Simulation summary

Q: What does HISS give for an O vacancy near the interface of amorphous HfO2 on amorphous InGaZn4O7 (0.2 Å into the amorphous HfO2 from interface 1, at a site bonded to 2 Hf + 1 Zn) (remark: one site in one model; one charge is only metastable; includes a wider rearrangement of the stack; not converged with the cell's size; the same calculation in HSE06 missed its lab check)?
A: The E(+1/0) − E<sub>V</sub>, with E<sub>V</sub> of amorphous InGaZn<sub>4</sub>O<sub>7</sub> is 4.39 eV.

Q: What does HISS give for O vacancy with 2 added H atoms near the amorphous Al<sub>2</sub>O<sub>3</sub>/amorphous InGaZn<sub>4</sub>O<sub>7</sub> interface (5.2 Å into the amorphous Al2O3 from interface 1) (remark: one site in one model; the passivant doesn't stay bonded at the defect; includes a wider rearrangement of the stack; an unsure charge correction; the same calculation in HSE06 missed its lab check)?
A: The E(+4/+2) − E<sub>V</sub>, with E<sub>V</sub> of amorphous InGaZn<sub>4</sub>O<sub>7</sub> is 3.02 eV.